First-principles data

| Compound | Space group | Case | Theory | Result |
|---|---|---|---|---|
| NbNiPd$_2$ | I4/mmm | - | r²SCAN | bulk modulus 221 GPa |
| CsSi$_3$BP$_4$(001) surface | P2$_1$/m | against: Si | band alignment in G0W0 (on r2SCAN's bands) | ionisation energy by G0W0 2.32 eV; electron affinity by G0W0 -0.19 eV; barrier for electrons from silicon by G0W0 4.80 eV; barrier for holes from silicon by G0W0 -3.61 eV; limiting barrier from silicon by G0W0 -3.61 eV |
| Mn$_2$C(011) surface | Pnnm | slab: large | RPBE | adsorption energy of OH by RPBE -0.67 eV |
| phenakite-type Li$_2$MoO$_4$ | - | - | HSE06 | magnetic moment 0.00 μB/atom |
| Mn2Co2Ni2SnGe | R-3m | - | r²SCAN | density 8.75 g/cm³; energy above competing phases 20 meV/atom; cohesive energy 4.29 eV/atom; states at Fermi level 0.59 per eV per atom |
| ScHf$_2$NbC$_3$N | R3m | - | r²SCAN | volume 11.9 Å³/atom |
| Co$_3$Al$_2$O$_6$ | C2/m | - | r2SCAN+U | density 5.18 g/cm³; energy above competing phases 122 meV/atom |
| ZnBe$_2$S$_3$ | Cmc2$_1$ | P at the S position ($\mathrm{P_{S}}$) | the study of a defect (r2SCAN+rVV10, against HSE06's band edges, with one trapped carrier's self-interaction removed) | defect's formation energy in mid-gap, under the growth that favours it 0.51 eV |
| ScV$_2$N | P4/nmm | - | r²SCAN | volume 12.7 Å³/atom |
| TiAl$_2$Ge(112) surface | P4$_2$/mmc | - | r²SCAN | surface energy 1.11 J/m2 |
| Ba12Ga3AlTe2O24 | Amm2 | - | r2SCAN+rVV10 | formation energy -2.67 eV/atom |
| CsSe$_4$S$_5$ | P$\bar{1}$ | - | r2SCAN+rVV10 | formation energy -0.24 eV/atom |